PBEsol gives Si: silicon with 2 C and 1 O added, and 2 Si removed, structure d45c25 an energy from the start of -1.73 eV.